Calculated properties

| compound | case | functional | remark | shortest C–H bond length [angstrom] | longest C–H bond length [angstrom] | length of the C–C bond to the adsorbate [angstrom] |
|---|---|---|---|---|---|---|
| SiO2 (amorphous, Si-CH3 coverage 4.1 nm⁻²) | surface C atom (bonded to 3 H, and to C of the adsorbate; 0.1 Å above the adsorbate-free surface's top heavy atom) beside reacted hexafluoroacetylacetone (enol) (turned into C6H5F6O2 (with CH3 from the slab, on Si)), coverage 0.69 per nm² | r²SCAN+rVV10 | one small patch, and a learned potential made the glass; other products may be lower | 1.08 | 1.09 | 1.53 |